Formula, Symmetry, Case, Functional, Remark, Result
aluminum nitride, -, -0.8% (10-10) biaxial strain, PBEsol, -, average electron effective mass 0.30 m₀
cobalt dibromide, -, sheet, r²SCAN, -, highest spin magnetic moment among all atomic sites 2.591 μB
Hf3Mo3C2N4, #156, +0.75% (11-20) biaxial strain, LDA, -, average DOS within approximately ±0.4 eV of the Fermi level 0.407 states/eV per atom; total energy per atom referenced to zero strain 2.465 meV per atom; half-trace of the in-plane stress tensor (compression negative) 5.006 GPa
Ge3Si2, #160, -0.8% (0001) biaxial strain, LDA, -, hole eff. mass (directional harmonic avg.) 0.081 m₀
In2AlAsBi2, #156, under 2 GPa, PBEsol, -, average DOS within approximately ±0.2 eV of the Fermi level 0.071 states/eV per atom
VPtSSe3, P3m1, -1.6% biaxial strain in the (0001) plane, PBE+D3(BJ), -, calculated bandgap energy 0.0 eV
PdNi, R-3m, on the lattice of CoNi, BLYP, -, calculated bandgap energy 0.0 eV
IrPt2Ni5Si8, #6, +1.2% (001) biaxial strain, LDA, -, average DOS within approximately ±0.4 eV of the Fermi level 0.269 states/eV per atom
Si3Ge7, #8, -, optB88-vdW, -, formation energy 0.0 eV atom⁻¹
GaIn2, P-3m1, -, WC, -, average DOS within approximately ±0.2 eV of the Fermi level 0.385 states/eV per atom; avg. Fermi velocity vF 13.23 10⁵ m/s
MnPdF4, #65, magnetic ordering: ferromagnetic, PBEsol, -, highest spin magnetic moment among all atomic sites 3.670 μB
ZnSn3O4, #99, -, PBE+D3(BJ), -, formation energy -1.3 eV atom⁻¹
bilayer strontium ruthenate, #139, uniaxial strain ε = -3.6% along [001], PBEsol, -, net magnetic moment μ 0.3 μB per atom
titanium mononitride, -, -, PBE, -, average DOS within approximately ±0.2 eV of the Fermi level 0.424 states/eV per atom; avg. Fermi velocity vF 7.050 10⁵ m/s
La2NiSiO6, #123, -, PBE, not the ground state, net magnetic moment μ 0.0 μB per atom
Sr2SnTiO6, #87, -, PBE, -, minimum optical phonon frequency ω_min at the Γ point (imaginary modes negative) -46.93 1/cm; direction-averaged optical dielectric constant 4.999; long-wavelength refractive index n∞ averaged over polarisation directions 2.236; birefringence Δn (ne − no) 0.018